Calculated properties

| compound | space group | case | method | volume that one added Ag atom takes up [Å³] | change of the cell's net moment with one Ag atom added [μB] |
|---|---|---|---|---|---|
| CdTe₄Tl₂ | I-4, #82 | Agᵢ | r2SCAN+rVV10 | 29.8 | 0.00 |